First-principles data

formula, case, method, remark, correlation energy U including structural relaxation [eV]
self-trapped hole center in the peroxide configuration (q = +2) in a-InGaZnO4 (quench rate 3 K ps⁻¹), "on atoms within a few Å of an O site at the top of the valence band, originally bonded to Ga at 1.86 Å, Zn at 1.88 Å, In at 2.10 Å, Zn at 2.15 Å", HSE06 (relaxed in HSE06), "a learned potential made the glass; not checked against measurements, and a related check on crystals missed; one site in one model", -1.02